Calculated properties

L12 Co3Pd by DFT-r2SCAN -> enthalpy of formation 0.05 eV/atom
GaS [#12] by r2SCAN+D4 -> enthalpy of formation -0.74 eV/atom; vs expt.: GaS (P63/mmc): formation enthalpy = -46.4 kcal/mol (298 K, combustion calorimetry)
Ar2LuInF6 [#225] by DFT-r2SCAN -> enthalpy of formation -2.80 eV/atom
Bi2NpO6Cl [P-3m1] by r2SCAN+rVV10 -> enthalpy of formation -1.70 eV/atom
Lu5Ir3 [#193] by DFT-PBE -> enthalpy of formation -0.80 eV/atom
Cu3PtTe2I3 [P3m1] by r2SCAN+rVV10 -> enthalpy of formation -0.25 eV/atom
TlSrTaO4 [Cmc21] by DFT-HSE06 -> enthalpy of formation -2.52 eV/atom
Cs2PdI2Cl4 [#139] by r2SCAN+rVV10 -> enthalpy of formation -1.36 eV/atom
SrBe(CN2)2 [I-42d] by DFT-r2SCAN -> enthalpy of formation -0.79 eV/atom
WOsGe [#216] by DFT-r2SCAN -> enthalpy of formation 0.01 eV/atom
YCo4Ni [#187] by DFT-r2SCAN -> enthalpy of formation -0.10 eV/atom
SmZn3N3 [R3m] by DFT-r2SCAN -> enthalpy of formation -0.54 eV/atom
Y2CdO2Cl4 [#11] by DFT-r2SCAN -> enthalpy of formation -2.72 eV/atom
Mn2Se3 [R-3m] by DFT-r2SCAN -> enthalpy of formation -0.74 eV/atom
Fe2BrF5 [#38] by r2SCAN+U -> enthalpy of formation -2.27 eV/atom
Fe2ZnGaAl4 [#58] by DFT-r2SCAN -> enthalpy of formation -0.13 eV/atom